DFT results

formula; symmetry; case; functional; remark; result
CsH6KSi; F-43m; -; MS-B86bl; doubtful: it includes the strain energy of another functional's geometry; heat of formation -0.2 eV/atom
FeGdSi; P4/nmm; Ga_Si center, 1 in 8; DFT (PBEsol); -; "unit-cell parameter a 4.014 angstrom; unit-cell parameter c 6.535 angstrom; doped-site bond distance d_avg, averaged over the 4 nearest neighbours 2.407 angstrom; per-atom volume change ΔV/V_0 0.891 %"
HfTaNb; I4mm; (100) surface, 6.7 Å film; HSE06 hybrid DFT; -; work function 3.4 eV
AgInMg2Se4; Cm; Pb_Ag center, 1 in 4; HSE06 hybrid DFT; -; "theoretical width of the largest electronic gap close to E_F 0.740 eV; theoretical energy gap between occupied and unoccupied states 0.000 eV"
YPtP; P-6m2; Sc substituting for Y, 1 in 12; SevenNet-0 (machine-learned potential); -; energy of substitution 0.4 eV
B2CoMn; Pmc21; V_Mn^0 center, 32-atom cell; r2SCAN meta-GGA; -; "mean outward relaxation of the nearest neighbours around the defect -0.046 angstrom; largest atomic shift in the host crystal 0.099 angstrom"
double perovskite CoMnO6Y2; -; (010) surface plane, 11.1 Å film; PET-OMat-S (machine-learned potential); -; surface energy γ 1.2 J/m^2
Au2MgSn; P4/mmm; In_Au center, 1 in 16; HSE06 hybrid DFT; -; N(E) within ~0.4 eV of E_F 0.283 states/eV per atom
In5NiY3; P31m; V_Y^0 center, 27-atom cell; HSE06 hybrid DFT; -; N(E) within ~0.4 eV of E_F 0.356 states/eV per atom
AgBC4N4; P-43m; Zn on the B site, 1 in 4; DD-RSH-CAM; -; "theoretical width of the largest electronic gap close to E_F 5.318 eV; theoretical energy gap between occupied and unoccupied states 2.628 eV; net spin magnetic moment per cell 1 μ_B; maximum site-projected spin moment 0.736 μ_B"
BiIn2NiPd; P3m1; -; DFT (PBEsol); -; N(E) within ~0.4 eV of E_F 0.496 states/eV per atom
GaGe7Zr4; C2; Pb_Ga center, 1 in 4; r²SCAN+rVV10; -; energy of substitution 1.1 eV
Sn3Ge3Si4; Cm; -; r2SCAN meta-GGA; -; "theoretical width of the largest electronic gap close to E_F 0.276 eV; theoretical energy gap between occupied and unoccupied states 0.276 eV"
In6GaPAs6; Cm; Si substituting for As (site 2 of 6), 1 in 18; DFT (PBEsol); -; energy of substitution 1.4 eV
BK3P2; C2/c; V_P^0 center, 24-atom cell; r2SCAN meta-GGA; -; "net spin magnetic moment per cell 1 μ_B; maximum site-projected spin moment 0.151 μ_B"
Mg7In2; P-31m; neutral H interstitial, 27-atom cell; MS2; -; N(E) within ~0.4 eV of E_F 0.387 states/eV per atom